Computed values

According to r2SCAN, Au₃Li₄K₂ [No. 139] has a calculated density of 5.30 g cm⁻³, an energy above the convex hull of competing phases of 94 meV/atom, a cohesive energy (E_coh) of 2.33 eV/atom and a density of states at the Fermi level of 0.46 per eV per atom.
According to r2SCAN, GaInO₂ [No. 155] has a calculated density of 6.07 g cm⁻³, an energy above the convex hull of competing phases of 167 meV/atom and a cohesive energy (E_coh) of 4.25 eV/atom.